Computed values

1. Ba1 Br4 Hg1 Mn1 [No. 11]: r2SCAN+U+rVV10 NN Mn–Br separation 2.47 angstrom, NN Hg–Mn separation 2.99 angstrom, NN Ba–Br separation 3.20 angstrom
2. Bi1 Pd9 Pt2 [No. 123]: r2SCAN mean Bader basin volume V_Bader of Pd 15.1 Å3, mean Bader basin volume V_Bader of Pt 17.2 Å3, mean Bader basin volume V_Bader of Bi 18.0 Å3